Calculated properties

interstitial In near the interface of amorphous HfO2 on amorphous InGaZn4O7 (4.4 Å into the amorphous InGaZn4O7 from interface 1, bonded to 5 O at charge +3) was studied in HSE06 hybrid DFT (remark: one site in one model; shallow levels aren't counted; includes a wider rearrangement of the stack; the defect moves or rebonds away from this site), where its q for E_VBM ≤ EF ≤ E_CBM in a-InGaZn4O7 equals 3 e.